According to r²SCAN+rVV10, a (01-12) slab of delafossite AgInO2 has an ionization potential of 5.53 eV. According to r2SCAN, the (001) surface of KNaSmNbO5 (P4/nmm) (remark: 4f levels left out) has an ionization potential of 4.20 eV. At the r2SCAN level, a (100) slab of SrCa7V8O16 (C2) shows an ionization potential of 2.48 eV. According to r2SCAN, the (130) surface of KBi2CuS4 (Cmc21) has an ionization potential of 4.36 eV. At the r2SCAN level, a (110) slab of TiW2O8 (C2/c) shows an ionization potential of 9.44 eV. According to r²SCAN+rVV10, the (100) surface of SrAl2Te4 (I422) has an ionization potential of 5.83 eV. According to r2SCAN, a (10-14) slab of calcite-type AlBO3 (R-3c) has an ionization potential of 7.83 eV. At the r2SCAN level, a (01-12) slab of CePa2O7 (R-3m) shows an ionization potential of 6.84 eV. According to r2SCAN, the (010) surface of Sr3Zr2O7 (Fmm2) has an ionization potential of 4.64 eV. At the r2SCAN level, a (110) slab of CaCu2O4 (I41/a) shows an ionization potential of 5.37 eV. At the r2SCAN level, a (110) slab of Na3VO4 (Pmn21) shows an ionization potential of 5.13 eV. At the r²SCAN+rVV10 level, a (001) slab of DyAgTe2 (P-421m) (remark: 4f levels left out) shows an ionization potential of 5.38 eV. At the PBEsol level, a (102) slab of MgAl2GeN4 (I-42m) shows an ionization potential of 5.08 eV. At the r2SCAN level, a (100) slab of HgAl2O4 (Fd-3m) shows an ionization potential of 5.73 eV. According to r2SCAN, the (001) surface of CdTi2O5 (Cmcm) has an ionization potential of 6.69 eV. At the r²SCAN+D4 level, a (011) slab of PtC8S4F12 (P21/c) shows an ionization potential of 7.02 eV. According to r2SCAN, a (001) slab of KNaLaNbO5 (P4/nmm) has an ionization potential of 4.56 eV. At the r²SCAN+rVV10 level, a (11-1) slab of Cs2Pb2Te3 (C2/c) shows an ionization potential of 3.67 eV. According to PBEsol, a (110) slab of InAlBi2 (I-42d) has an ionization potential of 4.24 eV. According to r²SCAN+rVV10, a (001) slab of VSCl (Pmmn) has an ionization potential of 6.20 eV. At the r²SCAN+rVV10 level, a (11-20) slab of CdGa4As4S (R3m) shows an ionization potential of 5.35 eV. At the r2SCAN level, a (10-10) slab of Sr3PbI8 (P63mc) shows an ionization potential of 6.52 eV. At the r²SCAN+rVV10 level, a (001) slab of ZrSe3 (P21/m) shows an ionization potential of 5.62 eV. According to r2SCAN, a (001) slab of BaCaGaF7 (P2/c) has an ionization potential of 7.82 eV. At the r²SCAN+U level, a (02-3) slab of Nd8BiCr7O24 (P-1) (remark: 4f levels left out) shows an ionization potential of 4.85 eV. According to r2SCAN, a (001) slab of ZrGeTe3 (Pnma) has an ionization potential of 4.73 eV. According to r2SCAN, the (130) surface of ZnInGeAs3 (C2221) has an ionization potential of 5.08 eV. At the r²SCAN+rVV10 level, a (010) slab of alpha-P4S3 shows an ionization potential of 6.32 eV. According to r2SCAN, a (010) slab of NbAsO4 (Pnna) has an ionization potential of 6.86 eV. At the r2SCAN level, a (110) slab of Nb4Ni5Sn5 (I-4) (no spin) shows an ionization potential of 4.51 eV. According to r2SCAN, a (100) slab of MgHg4Te5 (I-4) has an ionization potential of 5.19 eV. At the r²SCAN+rVV10 level, a (001) slab of BaPt2P3 (P21/c) shows an ionization potential of 3.90 eV.